## HfN (Fm3̄m), helium interstitial defect (Heᵢ), most stable site, He next to 4 N and 4 Hf
r2SCAN results
QTAIM atomic charge q(He): -0.11 e
Bader atomic volume of helium: 3.2 Å³

## IrSi (Pnma), He trapped at a vacancy of Ir, He next to 6 Si and 4 Ir
r2SCAN results
QTAIM atomic charge q(He): -0.11 e
Bader atomic volume of helium: 5.2 Å³

## ZnS (F4̄3m), He interstitial at the (111) ISF, charge 0
r2SCAN results
Bader charge of He at the lowest-energy site in the fault: -0.06 e
nearest-neighbor distance of He at the most stable fault site: 2.475 Å
QTAIM charge of He at a site remote from the fault: -0.06 e
shortest bond length of He in the bulk-like region away from the fault: 2.395 Å
relaxation volume Ω_rel in the bulk-like region distant from the fault: 4.5 Å³

## Co (P6₃/mmc), helium diffusing interstitially, ferromagnetic, at the highest saddle for diffusion in three dimensions, He next to 3 Co
RPBE results
QTAIM atomic charge q(He): -0.14 e
Bader atomic volume of helium: 3.5 Å³
μ(He): 0.02 Bohr magnetons
Δμ_tot relative to the defect-free crystal: -0.3 Bohr magnetons

## amorphous phase of Hf₂Si₂O₅N₂, one He atom, at one cell's lowest site, centred 2.69 Å from the nearest atom of the undisturbed glass, closest contact He to O 2.70 Å, at rest
r2SCAN+rVV10 results
remark: a learned potential made the glass
net charge on the He atom by Bader partitioning: -0.02 e
maximum atomic displacement of the glass: 0.02 Å
glass strain energy: 0.00 eV

## amorphous phase of TiSi₂O₆, one He atom, at one cell's lowest site, centred 3.04 Å from the nearest atom of the undisturbed glass, closest contact He to O 3.03 Å, at rest
r2SCAN+rVV10 results
remark: a learned potential made the glass
net charge on the He atom by Bader partitioning: -0.01 e
maximum atomic displacement of the glass: 0.08 Å
glass strain energy: 0.00 eV